Computed values

formula	system	theory	remark	calculated gap between occupied and unoccupied bands of the doped supercell at the sampled k-points [eV]
titanium-doped germanium (Fd-3m) with a substitutional dopant concentration of 3.4×10²⁰ cm⁻³ (0.781 at.%)	neutral dopants on a regular lattice, r2SCAN cell of the dopant-free crystal, SOC off, L valley used for the CBM	HSE06 on r²SCAN geometries	not checked against measurements; other states lie between the host-like edges	0.777
Ti-doped GaN (P63mc, 2.78% of Ga sites substituted, 1.2×10²¹ cm⁻³)	periodic charge-neutral dopants, lattice of the undoped crystal from r2SCAN, site point group m, no spin-orbit coupling	HSE06 on r²SCAN geometries	not checked against measurements; another form is close in energy, and other methods may prefer it; other states lie between the host-like edges	0.757
Si3Ge (P-4m2) with S on 6.25% of the Ge sites (7.5×10²⁰ cm⁻³)	ordered alloy, periodic array of neutral dopants, at the undoped r2SCAN lattice, no spin-orbit coupling	LAK on r²SCAN geometries	not checked against measurements; a negative gap means that bands overlap; its carriers are neither clearly free nor bound	-0.083